DFT results

Task: estimate the B3LYP-D4/C-PCM with no outer waters result for aqueous [In(NH3)6]³⁺ (octahedral, singlet).
Answer: In–N distance to coordinated ammonia 2.291 Å